Computed values

According to r2SCAN, Ba5Mg4Ag4 [I4/m] has a colour CIELAB (L*) of 84, a colour CIELAB (a*) of -2, a colour CIELAB (b*) of 5 and a colour CIELAB (C*) of 5.
According to r2SCAN, Sc5CdZn4 [P4/mmm] has a reflectance (450 nm) of 46 %, a reflectance (550 nm) of 49 %, a reflectance (633 nm) of 50 % and a reflectance (650 nm) of 50 %.
According to r2SCAN, SrCaLa2Co [P4/mmm] has a resistivity times mean free path along worst axis of 23.9 ×10⁻¹⁶ Ω m².
According to r2SCAN, SrMgAu2Zn2 [P-3m1] (remark: metallic, and in good metals electrons carry most of the heat) has an electronic thermal conductivity by Wiedemann Franz at 300 K of 65 W/(m K), a bulk over shear modulus of 2.48, a longitudinal sound speed of 3.48 km/s, a transverse sound speed of 1.78 km/s, a mean sound speed of 1.99 km/s, a Debye temperature of 215 K and a minimum lattice thermal conductivity of 0.51 W/(m K).